Computed values

Within r²SCAN, TiRuAl (Amm2) (uniaxial strain ε = +1.5% along [001]) is found to have a volume of 15.4 Å³/atom.